At the r2SCAN+rVV10 level, Ho1 Sb1 Te3 [R3m] (remark: 4f moments left out) shows a net magnetic moment μ of 0.00 μB/atom.

According to r2SCAN+rVV10, half-Heusler MgCuSb has a net magnetic moment μ of 0.00 μB/atom.

At the r2SCAN level, Ga1 Rh1 Y2 [P21/m] shows a net magnetic moment μ of 0.00 μB/atom.

According to r2SCAN, As1 Ga1 N4 Zn2 [Pmn21] has a net magnetic moment μ of 0.00 μB/atom.

At the r2SCAN level, Ga1 Hf4 Ni1 [P4/mcc] (remark: the magnetic order is undecided) shows a net magnetic moment μ of 0.09 μB/atom.

According to r2SCAN, Ag1 Pd5 Se8 [F-43m] has a net magnetic moment μ of 0.00 μB/atom.

According to r2SCAN, Ba1 Cr2 O4 [Pmmn] has a net magnetic moment μ of 0.00 μB/atom.

At the r2SCAN+rVV10 level, Eu2 Ga1 Si1 [Amm2] shows a net magnetic moment μ of 0.00 μB/atom.